HSE06+SOC run on Si0.46875Ge0.53125–Si0.25Ge0.75 heterointerface, coherently strained to (001)-oriented Si0.25Ge0.75 finished: electron barrier from the first layer into the second = 0.228 eV, hole barrier from the first layer into the second = -0.140 eV, calculated first layer's gap = 0.836 eV, calculated second layer's gap = 0.925 eV
a dielectric-dependent hybrid+SOC run on SrTiO3–SrGeO3 heterointerface, coherently strained to (001)-oriented LSAT (remark: this method failed a lab check: barrier for electrons) finished: electron barrier from the first layer into the second = -1.30 eV